First-principles data

| crystal | case | method | remark | transition-state energy relative to the separated reactants [eV] | activation barrier from the adsorbed state [eV] |
|---|---|---|---|---|---|
| amorphous SiO2 with 4.1 OH per nm² | reaction [C2H3O2]* + Ru(chd)(CO)3 → [C2H3O2]Ru(chd)(CO)2* + CO (Ru(chd)(CO)3 = tricarbonyl(1,3-cyclohexadiene)ruthenium) at a full inhibitor layer of acetic acid (bound by AcOH + OH* → C2H3O2* + H2O; 3.4 per nm²), less one molecule per cell,, 1.45 nm² cell | HSE06-D3(BJ)//r2SCAN+rVV10 | not checked against measurements; from a constrained structure, not a true saddle; one patch of a glass that a learned potential made; the slab has a lower form | 1.14 | 1.84 |